Formula & Symmetry & Case & Method & Computed band gap [eV] & lab value \\
\hline
rhombohedral BaHfO2F2 & R3m, rhombohedral & at p = 4.5 GPa & GLLB-SC & 7.70 & - \\
orthorhombic yttrium orthotantalate & Pbcn, orthorhombic & - & DFT-LDA & 3.07 & YTaO4 (phase not stated): optical gap 5.0 eV (luminescence excitation spectrum) \\
monoclinic ZnGeO2 & C2/m, monoclinic & at p = 4.5 GPa & HSE06@PBE & 2.54 & - \\
SrCaPI & Pmm2 & at 3 GPa & DFT (PBEsol) & 0.79 & - \\